Computed values

Task: estimate the r²SCAN+rVV10 result for the cubic PrMg (100)/orthorhombic Cu₂GeTe₃ (010) interface.
Answer: work of separation 2.43 J/m², shortest distance across 2.84 Å and contact potential -2.05 eV

Q: What does r²SCAN+rVV10 give for the Al (111)/ε-TaN-structured TaN (11−20) interface (remark: this method failed its lab check)?
A: The work of separation is 1.92 J/m² and the work of adhesion (at most twice the metal's surface energy) is 1.92 J/m².

Q: What does r²SCAN+rVV10 give for the cubic Cu₁₅Si₄ (110)/hexagonal Hf₅Al₃N (10-10) interface?
A: The work of separation is 3.48 J/m², the shortest distance across is 2.33 Å and the contact potential is -0.28 eV.

Task: estimate the r²SCAN+rVV10 result for the cubic ThTe (110)/orthorhombic Si₂N₂O (110) interface (remark: this method failed a lab check: work of separation).
Answer: work of separation 2.30 J/m²